{"compound": "Sc4YAl2N7", "space_group": "No. 160", "method": "optB88-vdW", "theoretical band gap Eg [eV]": 0.18}
{"compound": "VZrSe4", "system": "sheet", "method": "PBE", "vacuum work function [eV]": 5.43}
{"compound": "Mo2As2O", "space_group": "No. 166", "system": "-1.5% uniaxial strain along [0001]", "method": "r2SCAN", "atomic volume [A^3/atom]": 19.7}
{"compound": "cubic perovskite RbMnF3", "system": "-2% biaxial strain in the (001) plane", "method": "PBEsol", "atomic volume [A^3/atom]": 14.5}
{"compound": "Sc2CO", "space_group": "No. 166", "system": "+1.6% biaxial strain in the (0001) plane", "method": "r2SCAN", "strain along the (0001) plane normal [%]": -0.714}
{"compound": "Pt2Ni3Cu5", "space_group": "C2/m", "system": "+3% uniaxial strain along [100]", "method": "PBE", "a-axis lattice constant [Å]": 4.604, "cell parameter along the b axis [Å]": 12.92, "cell parameter along the c axis [Å]": 4.511, "density [g cm⁻³]": 11.68, "average nearest-neighbor distance ⟨dNN⟩ [Å]": 2.548, "shortest Ni–X distance (X in the first shell) [Å]": 2.547}
{"compound": "ordered InP0.4Sb0.6", "space_group": "No. 119", "method": "LDA", "formation energy from the elements [eV atom⁻¹]": -0.10}
{"compound": "ordered Si0.375Ge0.625", "space_group": "No. 215", "method": "PBE", "remark": "without LO-TO splitting", "top zone-centre optical mode [cm-1]": 393}